LAK gives tetragonal Mo3TaTi [I4mm, #107] an electronic DOS in a window of about ±0.2 eV centered on the Fermi energy of 0.984 states/eV per atom.
vdW-DF2 gives cubic LaAl3 (lanthanum trialuminide) [Pm-3m, #221] a volume per atom of 24.0 Å^3/atom.
PBEsol gives Mg2ZnBi2 [P3m1] (remark: without LO-TO splitting) a highest Γ-point phonon frequency of 245 cm^-1.
r²SCAN predicts that orthorhombic ordered RhCd0.5Hg1.5 [Cmmm, #65] (uniaxial strain ε = +1.5% along [010]) (remark: without LO-TO splitting) has a highest Γ-point phonon frequency of 160 cm^-1.
r²SCAN predicts that rhombohedral CdMn2O6Ti [R3, #146] (fixed CdMn2SnO6 cell) (remark: without LO-TO splitting) has a highest Γ-point phonon frequency of 614 cm^-1.
HSE06 gives hexagonal Mn3Ge [P63/mmc] (-2.25% uniaxial strain along [0001], other dimensions held) a calculated band-gap energy of 0.00 eV. Measurements on unstrained Mn3Ge (phase not stated) find a band gap of 0 eV (a metal, no gap).
PBEsol gives monoclinic CaKO4PbRb [P2/m, #10] a calculated band-gap energy of 1.02 eV.
OFR2 gives rhombohedral AgF6Tc [R-3, #148] an electronic DOS in a window of about ±0.2 eV centered on the Fermi energy of 1.752 states/eV per atom.
PBEsol gives orthorhombic NbW3 [Immm, #71] (under 4 GPa) a volume per atom of 15.8 Å^3/atom.
HSE06 predicts that tetragonal MgSi2SrZn [I-4m2, #119] (fixed SrAgZnSi2 cell) has an electronic DOS in a window of about ±0.2 eV centered on the Fermi energy of 0.124 states/eV per atom.
r²SCAN gives NiSn [P63/mmc] (-1.5% uniaxial strain along [0001]) (remark: without LO-TO splitting) a highest Γ-point phonon frequency of 271 cm^-1.
r²SCAN predicts that tetragonal Ni8V [I4/mmm, #139] has a lowest ω_opt(Γ) (< 0 if imaginary) of 180.4 cm^-1.
PBE0 gives triclinic AlBeInSe3Te [P1, #1] a calculated Eg^dir of 2.763 eV.
PBEsol predicts that orthorhombic Al3AsP2 [Imm2, #44] (remark: without LO-TO splitting) has a highest Γ-point phonon frequency of 432 cm^-1.
r²SCAN predicts that ZrTi2O6 [Cm] (at 10 GPa) has an a-axis lattice constant of 9.679 Å, a unit-cell parameter b of 3.596 Å, a c lattice constant of 6.521 Å, a density ρ of 4.755 g/cm3, a mean distance to the closest neighbouring atom of 1.865 Å and a shortest Zr–neighbor distance in the first coordination shell of 2.034 Å. When ZrTi2O6 (srilankite, Pbcn) at ambient pressure is measured, the density is 4.77 g/cm³.
MACE-MPA-0 (machine-learned potential) predicts that triclinic Bi2O8Sb4Se [P-1, #2] has a volume per atom of 20.9 Å^3/atom.
HSE06 predicts that BaScAuTe3 [P21/m] has a calculated band-gap energy of 0.68 eV.
r²SCAN predicts that triclinic As2Cd2CuO8 [P-1, #2] (remark: without LO-TO splitting) has a highest Γ-point phonon frequency of 851 cm^-1.
PBEsol+SOC gives monoclinic FMgO4Ru [C2/m, #12] a total magnetic moment per atom of 0.14 μB/atom.
PET-OMAD-S (machine-learned potential) predicts that half-Heusler TiCoSb [F-43m] (-3% uniaxial strain along [110]) has a strain energy per atom of 8.487 meV/atom and an axial stress under uniaxial loading (tensile positive) of -5.510 GPa.
HSE06 predicts that O3-LiMoO2 (under 6 GPa) has a calculated band-gap energy of 0.00 eV.
rev-vdW-DF2 predicts that CaMg5Ge2O2 [Imm2] has an electronic DOS in a window of about ±0.4 eV centered on the Fermi energy of 0.102 states/eV per atom.
PBEsol predicts that rhombohedral BaBiBrCa [R-3m, #166] has a static εr of 11.4.
HSE06 gives rhombohedral AlPSi [R3m, #160] a calculated band-gap energy of 1.77 eV.